Computed values

Crystal; Symmetry; Case; Method; Remark; Result
Si(111) with each topmost Si atom capped by a single OH group; -; band of the bend of OH bonded to Si (5 modes per cell) at the reacting site before the step O-H* + SiMe3(NMe2) → O-SiMe3* + HNMe2, computational cell 1.2 nm² in area; r²SCAN+rVV10; an idealized termination; "harmonic wave number of the lowest-energy mode in the band 908 cm-1; max. harmonic freq. in the band 931 cm-1"
amorphous phase of In-Ga-Zn-O with 5:1:6 cation stoichiometry; -; "Zn atom (neighbours O at 1.95, 1.98 and 1.99 Å; H at 1.74 Å; nearest metal Zn at 2.75 Å; 1.74 Å from the defect) at an O vacancy holding one H (charge +1; as H on metal; the missing O was bonded to 3 In and 1 Zn; nearest metals Zn at 2.0 Å, In at 2.3 Å, In at 2.4 Å, In at 2.8 Å and In at 2.8 Å)"; HSE06 ΔSCF on r²SCAN geometries; "not checked against measurements; a learned potential made the glass; without the cell's charged background, about 0.2 eV higher per unit of positive charge"; Zn 2p XPS binding energy shift vs. the mean over Zn atoms in the defect-free film 0.42 eV
wurtzite GaN; P63mc; Cd on Ga's site next to Sn on Ga's site, charge +1, spin 1/2, about Cs symmetry, nucleus: Ga with 4 N at 1.93 to 1.95 Å, 1.95 Å from the atom with the most spin, mean of 2 alike; HSE; the isotropic part lacks core polarization; "⁶⁹Ga principal hyperfine coupling constant (smallest in magnitude) -85.8 MHz; ⁶⁹Ga A-tensor eigenvalue of intermediate magnitude -89.5 MHz; ⁶⁹Ga principal hyperfine coupling constant (largest in magnitude) -90.5 MHz"
decomposition of adsorbed WOF to adsorbed WF and adsorbed O on silicon-terminated tetragonal WSi₂(112) with 9.6 preadsorbed oxygen atoms per square nanometer; -; slab area 1.24 × 10⁻¹⁴ cm² per cell; r²SCAN+rVV10//rev-vdW-DF2; "this method puts whole depositions too far uphill; the surface itself rearranges; the layer rearranges into a higher form than its reference, and a lower one may exist; the layer rearranges into a lower form than its reference; an adsorbed state may be short-lived; the layer has a lower arrangement that the search missed; the search may have missed a lower arrangement of the layer; may include a further rebuilding of the surface"; reaction energy with each species adsorbed separately -0.24 eV
gaseous MoO2Cl2(py); -; name: dichlorodioxo(pyridine)molybdenum; binary-encounter-Bethe (BEB) theory on Hartree-Fock orbitals with an ωB97M-V threshold; not checked against measurements; total cross section for ionization by electron impact at 12 eV 0.375 Å²
near-interface Ge vacancy in SiO₂/Si₀.₇₅Ge₀.₂₅(110) (Si₀.₇₅Ge₀.₂₅ pseudomorphic to Si); -; in the Si₀.₇₅Ge₀.₂₅, 8.7 Å away from interface 1, site bonded to 2 germanium and 2 silicon atoms; HSE; one site in one model; "total spin moment in charge state -2 0.00 μB; minimum Si-Ge distance across the vacancy (q = -2) 2.83 Å"
amorphous phase of In-Ga-Zn-O with 1:4:1 cation stoichiometry; -; O atom (bonded to 3 Ga at 1.82 to 1.88 Å), quenched sample no. 4, free of defects; HSE06 on r²SCAN geometries; "such values missed their lab check; a learned potential made the glass"; NQCC C_Q for ¹⁷O 5.51 MHz
dissociation of SiCl₂OCH₃* into SiClOCH₃* and Cl* on the Si-terminated HfSi(210) surface (lattice parameters b < c < a); -; -; harmonic transition-state theory on optB88-vdW//rev-vdW-DF2; the same calculation in rev-vdW-DF2 missed its lab check on barriers; "lg(k_fwd/s⁻¹) at 200 °C 12.5; lg(k_fwd/s⁻¹) at 300 °C 12.6; lg(k_fwd/s⁻¹) at 400 °C 12.6; log10(k_rev/s⁻¹) at 300 °C, per site at unit coverages 10.5"